{"formula": "Mg2Zn5O7", "sg": "R3m", "case": "+1% biaxial strain in the (10-10) plane", "xc": "GGA-PBEsol", "E_strain [meV atom⁻¹]": 1.287, "average in-plane stress (σxx + σyy)/2 (tensile > 0) [GPa]": 1.866}